| Compound | Case | Theory | Result |
|---|---|---|---|
| first intermediate in the aqueous cleavage of the Si-C bond of SiF3-CH2F (a cluster model of a low-k film, as made or after a plasma) by F⁻ | 3 further explicit waters, etchant at 1 mol/L, associative path; at this point: adduct | B3LYP-D4/C-PCM | length of the Si–C bond to the leaving group 1.890 angstrom |
| first transition state in the aqueous cleavage of the Si-C bond of SiF3-CH2F (a cluster model of a low-k film, as made or after a plasma) by HF | 3 further explicit waters, etchant at 1 mol/L, associative path; at this point: Si-F forms, Si-O forms and H transfer | B3LYP-D4/C-PCM | length of the Si–C bond to the leaving group 1.907 angstrom; unsigned wavenumber of the imaginary mode 133 cm⁻¹ |